First-principles data

an extra W atom in amorphous GeSe, charge +5, mean over cells' lowest sites / r²SCAN (remark: this method missed its lab check; a learned potential made the glass) / distance from W to its nearest atom 2.49 Å